First-principles data

When an O vacancy (charge +2; 4.6 Å into the amorphous SiO2 from the interface; nearest its centre are Si at 1.7 Å, O at 1.9 Å and O at 2.1 Å) in a stack of monoclinic HfO2(001) on amorphous SiO2 is calculated with PBEsol on HSE06 geometries (remark: atoms' shifts narrowly missed their lab check; one small model of the interface), the defect-induced initial-state Si 2p core-level shift for one atom 1.7 Å from the defect center is 2.25 eV, the defect-induced initial-state O 1s core-level shift for one atom 1.9 Å from the defect center is 1.65 eV, the defect-induced initial-state O 1s core-level shift for one atom 2.1 Å from the defect center is 1.97 eV, the defect-induced initial-state O 1s core-level shift for one atom 2.2 Å from the defect center is 3.36 eV, the defect-induced initial-state O 1s core-level shift for one atom 2.4 Å from the defect center is 3.00 eV and the defect-induced initial-state O 1s core-level shift for one atom 2.5 Å from the defect center is 1.63 eV.
We ran PBEsol on HSE06 geometries on a regular Si-Si bond with added F (charge -1; 0.3 Å into the amorphous SiO2 from the interface; nearest its centre are Si at 1.3 Å, Si at 1.7 Å and F at 1.9 Å) in a stack of SiO2 on Si(001) (remark: atoms' shifts narrowly missed their lab check; one small model of the interface; the passivant doesn't stay bonded at the defect) and found that its defect-induced initial-state Si 2p core-level shift for one atom 1.3 Å from the defect center is -0.42 eV, its defect-induced initial-state Si 2p core-level shift for one atom 1.7 Å from the defect center is -0.36 eV, its defect-induced initial-state O 1s core-level shift for one atom 2.0 Å from the defect center is -0.63 eV, its defect-induced initial-state O 1s core-level shift for one atom 2.2 Å from the defect center is -0.46 eV, its defect-induced initial-state Si 2p core-level shift for one atom 2.6 Å from the defect center is -0.57 eV and its initial-state contribution to the defect-induced O 1s binding-energy shift ΔEB of an individual atom 2.8 Å from the defect center (algebraically lower of 2 distinct shifts at that distance) is -0.46 eV.
We ran PBEsol on HSE06 geometries on a Si dangling bond (backed by two Si and one O) with added F (charge 0; 0.1 Å into the amorphous SiO2 from the Si/SiO2 interface at the channel's upper face; nearest its centre are F at 0.8 Å, Si at 0.8 Å and O at 2.0 Å) in a stack of HfO₂ on SiO₂ on Si(001) (model 2) (remark: atoms' shifts narrowly missed their lab check; one small model of the interface) and found that its defect-induced initial-state Si 2p core-level shift for one atom 0.8 Å from the defect center is 0.62 eV, its defect-induced initial-state O 1s core-level shift for one atom 2.0 Å from the defect center is 0.11 eV, its defect-induced Si 2p core-level binding energy shift (initial-state approximation, mean of 2 atoms at 2.7 Å from the defect centre) is 0.00 eV, its defect-induced initial-state O 1s core-level shift for one atom 3.6 Å from the defect center is 0.00 eV, its defect-induced initial-state Si 2p core-level shift for one atom 3.6 Å from the defect center is 0.06 eV and its defect-induced initial-state Si 2p core-level shift for one atom 3.8 Å from the defect center is 0.02 eV.
We ran PBEsol on HSE06 geometries on an O vacancy (charge 0; 3.0 Å into the amorphous SiO2 from the interface; nearest its centre are Si at 1.4 Å, Si at 1.4 Å and O at 2.3 Å) in a stack of layer of (100)-oriented o-Hf₀.₅Zr₀.₅O₂ with an amorphous SiO₂ underlayer (remark: atoms' shifts narrowly missed their lab check; one small model of the interface; the alloy is an ordered stand-in) and found that its defect-induced Si 2p core-level binding energy shift (initial-state approximation, mean of 2 atoms at 1.4 Å from the defect centre) is -0.19 eV, its defect-induced initial-state O 1s core-level shift for one atom 2.3 Å from the defect center is 0.11 eV, its defect-induced initial-state O 1s core-level shift for one atom 2.4 Å from the defect center is -0.08 eV, its defect-induced initial-state O 1s core-level shift for one atom 2.5 Å from the defect center is -0.07 eV, its initial-state contribution to the defect-induced O 1s binding-energy shift ΔEB of an individual atom 2.6 Å from the defect center (algebraically lower of 2 distinct shifts at that distance) is -0.06 eV and its defect-induced initial-state O 1s binding-energy shift for one atom 2.6 Å from the defect center (higher-valued of 2 site types at that distance) is 0.01 eV.